BaFeMo2O8 in C2/m, no. 12 by r2SCAN+U → density 4.15 g/cm³
GeN5NbY2 in Cmc21, no. 36 by r2SCAN → density 6.31 g/cm³
NdNi2Sb2 in I4/mmm, no. 139 by r2SCAN → density 8.37 g/cm³
PdPt3Sn4Sr2 in P-4m2, no. 115 by r2SCAN → density 9.61 g/cm³
O7Sb3 in Imma, no. 74 by r2SCAN → density 5.82 g/cm³
Cu4GaPt in P-3m1, no. 164 by r2SCAN (remark: elastically unstable) → density 11.4 g/cm³
MgAgZnAl in F-43m by r2SCAN (remark: elastically unstable) → density 5.65 g/cm³
Ag2ClNO3 in Pnma, no. 62 by r2SCAN → density 4.99 g/cm³
Ca2IrPd3Sb4 in P-4m2, no. 115 by r2SCAN → density 8.02 g/cm³
As4Cu3La2Pd in P-4m2, no. 115 by r2SCAN → density 7.77 g/cm³
LaPdCuSb2 in P4/nmm by r2SCAN → density 8.18 g/cm³
AgNiPdF6 in P42nm by r2SCAN+U → density 5.43 g/cm³
Sb5Sc4Ti in I4/mmm, no. 139 by r2SCAN → density 5.63 g/cm³
Sc4V2O9 in P-3c1 by r2SCAN+U → density 4.21 g/cm³
VO(AsO4) in Pnma by r2SCAN → density 3.77 g/cm³
CaPdF6 in R-3m by r2SCAN (remark: elastically unstable) → density 4.43 g/cm³; vs experiment: CaPdF6 (LiSbF6 type, R-3): density = 3.81 g/cm³ (X-ray)
Sr16Co2Fe6Mo8O45 in P1 by r2SCAN+U → density 5.49 g/cm³
C15 Fe2Y in Fd-3m, no. 227 by r2SCAN → density 6.68 g/cm³
BrCl4GaSn in C2/m, no. 12 by r2SCAN+rVV10 → density 2.99 g/cm³
Al2Ga2Zn in Ibam, no. 72 by r2SCAN → density 4.85 g/cm³
CaMn3(CO3)4 in R32 by r2SCAN+U → density 3.34 g/cm³
Ba2GaPd4Sb3 in P-4m2, no. 115 by r2SCAN → density 7.95 g/cm³
S6SiSn4 in Cc, no. 9 by r2SCAN+rVV10 (remark: elastically unstable) → density 3.83 g/cm³
B11Ba4FO20 in Cmc21, no. 36 by r2SCAN → density 3.83 g/cm³